Simulation summary

We ran r²SCAN on cesium trifluorostannate (space group R3m) and found that its magnetic moment per atom is 0.0 Bohr magnetons per atom.

When MgZn5Ti12O30 (space group Pm) is calculated with HSE06, the calculated energy band gap is 4.3 eV.

When KBa7Hf8N16 (space group R-3m) is calculated with r²SCAN, the elastic shear modulus is 90 GPa and the elastic modulus is 225 GPa.

When a neutral Ag vacancy in AgZnInTe3 (space group Cm) is calculated with r2SCAN+rVV10, the change in total cell magnetization due to one vacancy is 0.00 μB.

We ran r²SCAN on As1 Li1 O6 Te1 (space group P-31c) and found that its elastic shear modulus is 42 GPa and its elastic modulus is 108 GPa.

When alpha-tristrontium phosphate (space group R-3m) is calculated with HSE06, the calculated energy band gap is 7.4 eV.

When a Ge3 Li4 Pd8 Rh4 Si3(100) slab (space group C2/m) is calculated with RPBE, the RPBE E_ads(CO2, molecular) is -0.14 eV.

We ran r2SCAN, harmonic on Sc2Ni2Sn (space group P4/mbm) and found that its lowest Γ-point optical phonon frequency (r2SCAN, negative if imaginary) is 97 cm⁻¹, its highest zone-centre mode frequency from r²SCAN, neglecting LO–TO splitting is 238 cm⁻¹, its lowest cell-doubling phonon frequency (r2SCAN, negative if imaginary) is 34 cm⁻¹, its most negative vibrational frequency with the r2SCAN meta-GGA (0 if all frequencies are real) is 0 cm⁻¹, its ω_max (r2SCAN) is 260 cm⁻¹ and its avg. phonon freq. (DFT, r2SCAN) is 157 cm⁻¹.